DFT results

According to r2SCAN+rVV10, a tetragonal NbP(001)/tetragonal Mg2NF(001) junction has a minimum distance across the interface d_min of 2.75 Å and a potential step due to the interface dipole of 0.76 eV. At the r2SCAN with HSE06 band edges level, the point defect Ta_{Hf} in monoclinic hafnium oxide (P21/c) shows an E_c − ε(0/-1) of 0.67 eV and an E_c − ε(-1/-2) of 0.02 eV.